DFT results

Within rev-vdW-DF2, an ordered monolayer of the alcohol C12H26O (R-OH → RO* + H*, R = dodecyl, H* on a surface anion) on bare tetragonal SrTiO3(001), SrO-ended (4.95 molecules per nm², 3 per cell) (remark: this kind of calculation missed its lab check; such tilts were far too large) is found to have a mean chain tilt from the substrate normal of 31.7 deg. An ordered monolayer of the thiol C12H26S (R-SH → RS* + H*, R = dodecyl, H* on a surface anion) on adsorbate-free hexagonal-phase La2O3(0001) (2.99 molecules per nm², 2 per cell) was studied in rev-vdW-DF2 (remark: this kind of calculation missed its lab check; such tilts were far too large; includes a rearrangement of the surface), where its mean chain tilt from the substrate normal equals 58 deg. An ordered monolayer of the amine C4H11N (R-NH2 → RNH2*, R = butyl) on clean Ag(111) (3.97 molecules per nm², 2 per cell) was studied in rev-vdW-DF2 (remark: this kind of calculation missed its lab check; such tilts were far too large; not every molecule is bonded to the surface), where its mean chain tilt from the substrate normal equals 63.5 deg. Within rev-vdW-DF2, an ordered monolayer of the sulfonic acid C6H6O3S (R-SO3H → RSO3* + H*, R = phenyl, H* on a surface anion) on pristine (1-102) face of the α polymorph of Al2O3 (4.11 molecules per nm², 2 per cell) (remark: this kind of calculation missed its lab check; such tilts were far too large) is found to have a mean chain tilt from the substrate normal of 38 deg. Within rev-vdW-DF2, an ordered monolayer of the phosphonic acid C6H7O3P (R-PO(OH)2 → RPO3* + H2, R = phenyl) on clean Al(111) (4.84 molecules per nm², 2 per cell) (remark: this kind of calculation missed its lab check; such tilts were far too large; the molecules pull a cation off the surface, and may etch it) is found to have a mean chain tilt from the substrate normal of 14 deg. An ordered monolayer of the carboxylic acid C12H24O3 (R-COOH → RCOO* + H*, R = 11-hydroxyundecyl, H* on a surface anion) on clean anatase TiO2(101) surface (5.17 molecules per nm², 2 per cell) was studied in rev-vdW-DF2 (remark: this kind of calculation missed its lab check; such tilts were far too large), where its mean chain tilt from the substrate normal equals 30.5 deg.